Calculated properties

We ran HSE on an O–Hf defect pair (O_i–Hf_La) in hexagonal lanthana (charge +2, spin 1/2, about C1 symmetry, nucleus: La with 7 O at 2.35 to 2.75 Å, 2.75 Å from the atom with the most spin) (remark: the isotropic part lacks core polarization) and found that its isotropic ¹³⁹La hyperfine coupling a is -24.3 MHz and its axial ¹³⁹La hyperfine coupling b (A∥ = a + 2b) is -1.42 MHz.